{"formula": "NaTl4Br5", "sg": "Immm", "xc": "r2SCAN+rVV10 shifted to the HSE06 gap", "absorption threshold for vertical transitions at α = 1 μm⁻¹ [eV]": 3.06, "theoretical absorption edge offset above Eg [eV]": 0.32, "absorption threshold for vertical transitions at α = 10 μm⁻¹ [eV]": 3.77, "direct absorption coefficient at 589 nm [per μm]": 0.00, "η_max of an ideal 0.5 μm thick solar cell (direct transitions only) [%]": 3.5}
{"formula": "krautite MnHAsO4·H2O", "xc": "r2SCAN+U+rVV10 shifted to the HSE06 gap", "absorption threshold for vertical transitions at α = 1 μm⁻¹ [eV]": 4.65, "theoretical absorption edge offset above Eg [eV]": 0.89, "absorption threshold for vertical transitions at α = 10 μm⁻¹ [eV]": 5.60, "direct absorption coefficient at 589 nm [per μm]": 0.00, "η_max of an ideal 0.5 μm thick solar cell (direct transitions only) [%]": 0.0}
{"formula": "CaHCl3", "sg": "No. 14", "xc": "r2SCAN+rVV10 shifted to the HSE06 gap", "absorption threshold for vertical transitions at α = 1 μm⁻¹ [eV]": 7.25, "theoretical absorption edge offset above Eg [eV]": 0.06, "absorption threshold for vertical transitions at α = 10 μm⁻¹ [eV]": 7.42, "direct absorption coefficient at 589 nm [per μm]": 0.00, "η_max of an ideal 0.5 μm thick solar cell (direct transitions only) [%]": 0.0}
{"formula": "C13H10BrNO2", "sg": "P-1", "xc": "r2SCAN+rVV10 shifted to the HSE06 gap", "absorption threshold for vertical transitions at α = 1 μm⁻¹ [eV]": 3.01, "theoretical absorption edge offset above Eg [eV]": 0.06, "absorption threshold for vertical transitions at α = 10 μm⁻¹ [eV]": 3.25, "direct absorption coefficient at 589 nm [per μm]": 0.00, "η_max of an ideal 0.5 μm thick solar cell (direct transitions only) [%]": 4.2}
{"formula": "C18H28N2O9", "sg": "C2", "xc": "r2SCAN+rVV10 shifted to the HSE06 gap", "absorption threshold for vertical transitions at α = 1 μm⁻¹ [eV]": 5.45, "theoretical absorption edge offset above Eg [eV]": 0.09, "absorption threshold for vertical transitions at α = 10 μm⁻¹ [eV]": 5.68, "direct absorption coefficient at 589 nm [per μm]": 0.00, "η_max of an ideal 0.5 μm thick solar cell (direct transitions only) [%]": 0.0}
{"formula": "RbK2ZrF7", "sg": "No. 8", "xc": "r2SCAN shifted to the HSE06 gap", "absorption threshold for vertical transitions at α = 1 μm⁻¹ [eV]": 8.70, "theoretical absorption edge offset above Eg [eV]": 0.27, "absorption threshold for vertical transitions at α = 10 μm⁻¹ [eV]": 9.05, "direct absorption coefficient at 589 nm [per μm]": 0.00, "η_max of an ideal 0.5 μm thick solar cell (direct transitions only) [%]": 0.0}
{"formula": "BaHo4Si5O17", "sg": "No. 11", "xc": "r2SCAN shifted to the HSE06 gap", "remark": "4f levels left out", "absorption threshold for vertical transitions at α = 1 μm⁻¹ [eV]": 7.33, "theoretical absorption edge offset above Eg [eV]": 0.71, "absorption threshold for vertical transitions at α = 10 μm⁻¹ [eV]": 7.83, "direct absorption coefficient at 589 nm [per μm]": 0.00, "η_max of an ideal 0.5 μm thick solar cell (direct transitions only) [%]": 0.0}
{"formula": "InAsO3", "sg": "No. 160", "xc": "r2SCAN shifted to the HSE06 gap", "absorption threshold for vertical transitions at α = 1 μm⁻¹ [eV]": 5.29, "theoretical absorption edge offset above Eg [eV]": 1.00, "absorption threshold for vertical transitions at α = 10 μm⁻¹ [eV]": 5.52, "direct absorption coefficient at 589 nm [per μm]": 0.00, "η_max of an ideal 0.5 μm thick solar cell (direct transitions only) [%]": 0.0}